First-principles data

formula; space group; case; experiment; theory; remark; calculated bandgap [eV]
TaIr₂; Fd3̄m, #227; -; -; PBEsol+SOC; -; 0.00
PbHfSiO₅; C2/c, #15; -; -; TASK; -; 5.04
B2 MnPd; -; (111) in-plane biaxial strain of -3%, no out-of-plane cell relaxation; unstrained MnPd (P4/mmm): band gap = 0 eV (metallic, no gap); HSE06 hybrid DFT; not the ground state; 0.00
CsGeO6Cl; P312; -1.6% uniaxial strain along [11-20]; -; r2SCAN0; -; 5.34